Simulation summary

the Co(acac)2/SiH3Cl thermal ALD process for CoSi on CoSi(100) with mixed Co/Si termination (doses: 10 Pa for 2 s then 100 Pa for 10 s, with 5 s purges, acac: acetylacetonate) was studied in a mean-field microkinetic model on RPBE//rev-vdW-DF2 (worse than guessing on published processes) (remark: this model missed its lab check; growth from the precursor alone may be false; the model has no sink for the precursor's carbon, so any that stays limits growth; some by-products' volatility is assumed; no growth of CoSi; that may be false, as this functional puts deposition too far uphill), where its net per-cycle Co growth at 100 °C equals 0.00 atoms/nm², its net per-cycle Si growth at 100 °C equals 0.00 atoms/nm², its net per-cycle Co growth at 200 °C equals 0.00 atoms/nm², its net per-cycle Si growth at 200 °C equals 0.00 atoms/nm², its net per-cycle Co growth at 300 °C equals 0.00 atoms/nm² and its net per-cycle Si growth at 300 °C equals 0.00 atoms/nm².
thermal ALD of CoSi2 on Si-terminated CoSi2(111) from Co(iPr-dad)2, then SiHCl3, then H2 (doses: 10 Pa for 2 s then 100 Pa for 10 s then 100 Pa for 10 s, with 5 s purges, iPr-dad: 1,4-diisopropyl-1,4-diazabutadiene) was studied in a mean-field microkinetic model on rev-vdW-DF2 (worse than guessing on published processes) (remark: this model missed its lab check; growth from the precursor alone may be false; the model has no sink for the precursor's carbon, so any that stays limits growth; some by-products' volatility is assumed; no growth of CoSi2, with solid Si3N4 favoured; that may be false, as this functional puts deposition too far uphill), where its net per-cycle Co growth at 300 °C equals 0.00 atoms/nm², its net per-cycle Si growth at 300 °C equals 0.00 atoms/nm², its net per-cycle Co growth at 400 °C equals 0.025 atoms/nm² and its net per-cycle Si growth at 400 °C equals 0.026 atoms/nm².
Within a mean-field microkinetic model on rev-vdW-DF2 (worse than guessing on published processes), Co thermal ALD process CoCl2/O2/CH3OH on Co(0001) (doses: 10 Pa for 2 s then 100 Pa for 10 s then 100 Pa for 10 s, with 5 s purges) (remark: this model missed its lab check; growth may be false or begin too cold, as the functionals may put it too far downhill; may miss an oxide, with no Hubbard U; no growth of Co, with solid Co3O4 favoured; that may be false, as this functional puts deposition too far uphill) is found to have a net per-cycle Co growth at 300 °C of 0.00 atoms/nm² and a net per-cycle Co growth at 400 °C of 0.00 atoms/nm².